Crystal; Space group; System; Functional; Remark; Result; lab value
YRe2SiB; Cmcm; -; MACE-MPA-0 (machine-learned potential); -; V/N 16.2 Å³ per atom; -
NiAu; R-3m; neutral Au-on-Ni antisite, 32-atom cell; GGA-PBE; -; "average displacement of first-nearest-neighbor atoms away from the defect site 0.066 Å; maximum host-atom displacement Δr_max 0.084 Å"; -
MgCdS2 (11-20); P3m1; 8.2 Å film; r²SCAN; doubtful: it includes the strain energy of another functional's geometry; surface energy per unit area 0.51 J m⁻²; -
LiCuIn4 (100); I422; 6.7 Å film; GGA-PBE; -; electron work function 3.96 eV; -
m-Li2ZrO3; -; Pb substituting for Li (site 2 of 2), 1 in 12; GGA-PBE; -; "cell spin magnetic moment 1 Bohr magnetons; largest local magnetic moment (spin contribution) 0.317 Bohr magnetons"; -
rutile GeO2; P42/mnm; (110) surface, 15.7 Å film; HSE06@PBE; -; valence band maximum below the vacuum level 9.17 eV; -
SrPd2Ge2; I4/mmm; -; r²SCAN; -; "cell parameter a 4.394 Å; c-axis lattice parameter 10.31 Å"; a = 4.422, c = 10.131 Å (ThCr2Si2 type, polycrystal, powder X-ray diffraction)
chalcopyrite LiGaTe2; -; Ge substituting for Ga, 1 in 10; GGA-PBEsol; -; ΔE_sub 1.37 eV; -
TiSi; Cmmm; neutral missing Ti atom, 32-atom cell, Si-rich; GGA-PBEsol; -; ΔEf 0.34 eV; -
Zn6S5Se; P3m1; Cd substituting for Zn (site 5 of 6), 1 in 18; GGA-PBEsol; -; ΔE_sub 0.41 eV; -
CrMnAlSb (001); P2_1; 9.9 Å film; GGA-PBE; -; "electronic DOS in a window of about ±0.2 eV centered on the Fermi energy 0.780 states/eV per atom; spin polarization ratio near the Fermi energy -9.76 %; largest local magnetic moment (spin contribution) 3.280 Bohr magnetons"; -
PtNiAl2 (100); I4/mmm; 6.2 Å film; r²SCAN; -; electron work function 4.89 eV; -